crystal  space group  system  theory  result
Ca$_2$ZnNSb  No. 11  -0.5% biaxial strain parallel to (100)  PET-OMAD-S (machine-learned potential)  strain energy 0.351 meV per atom; mean in-plane stress (negative in compression) -0.528 GPa
Hg$_2$PoTe  No. 123  -  DFT (r2SCAN)  electronic density of states near the Fermi level (within about 0.2 eV) 0.603 states/eV per atom; mean magnitude of the group velocity on the Fermi surface 7.500 10⁵ m/s
Sc$_3$YN$_2$  No. 194  +1.2% biaxial strain parallel to (0001)  PET-MAD-S 1.6 (machine-learned potential)  atomic volume 17 Å³/atom
PdAu$_3$In$_6$  No. 156  -  DFT (r2SCAN)  formation enthalpy -0.3 eV per atom